Simulation summary

[HSE06 ΔSCF on r2SCAN+rVV10 geometries] AlN(0001), with three F for every four top Al atoms, surface Al atom (bonded to F and 3 N; 1.7 Å below the adsorbate-free surface's top heavy atom) beside intact adsorbed NH3, coverage 1.00 per nm² (remark: its lab check passed, but had no case like this; the slab has an unscreened polarization field; the slab's own field lowers the top's lines by roughly 0.55 eV against the substrate's; its calibration, in a metal, may not carry over; a bond of the surface opens): Al 2p3/2 BE (vs. E_vac of the adsorbate-free surface, one-point calibration to experiment) = 79.85 eV
[PBEsol ΔSCF on r2SCAN+rVV10 geometries] bare Al(111), surface Al atom (bonded to 9 Al, and to Cl of the adsorbate; 0.1 Å above the adsorbate-free surface's top heavy atom) beside the adsorbed product of the step BCl3 → BCl2* + Cl*, coverage 0.91 per nm² (remark: its lab check passed, but had no case like this; the product may have lower forms): Al 2p3/2 core-level binding energy relative to E_F (calibrated against one experimental peak) = 73.09 eV, E_B(Al 2p3/2) − E_B(substrate Al 2p3/2) = 0.44 eV